formula, space group, system, method, remark, result
Ba2GaTe4, "P2_1/m, No. 11", "neutral H interstitial defect, 28-atom supercell", HSE, doubtful, density of states within about 0.4 eV of the Fermi level 0.098 states/eV per atom
Hf2Ge, "I4/mcm, No. 140", "Cr at the Ge position, 1 of 8 replaced", HSE, -, density of states within about 0.4 eV of the Fermi level 0.386 states/eV per atom; spin polarisation near the Fermi level 6.63 %; net spin moment of the cell 5.497 μB; largest spin moment on one atom 3.595 μB
SnGe3, R3m, "neutral Ge vacancy (site 4 of 6), 32-atom cell", GGA-PBEsol, -, density of states within about 0.4 eV of the Fermi level 0.226 states/eV per atom
Nb2C, "P-3m1, No. 164", "As at the Nb position, 1 of 18 replaced", BLYP, -, density of states within about 0.4 eV of the Fermi level 0.453 states/eV per atom